Calculated properties

A Ga atom occupying an Al lattice site adjacent to a Si atom occupying an Al lattice site in alpha-aluminum oxide (charge -1, atom: Si with 6 O at 1.79 to 1.86 Å, part of the defect) was studied in r2SCAN ΔSCF (remark: such values missed their lab check; the frozen core may make Si's shifts 10 to 20% too large), where its Si 2p binding energy minus that of silicon substituting for aluminum in charge state +1 equals -1.10 eV, its initial-state Si 2p binding-energy shift with respect to the Si_Al defect with charge +1 equals -1.06 eV and its final-state contribution to the Si 2p core-level shift relative to Si on the Al site in charge state +1 equals -0.04 eV.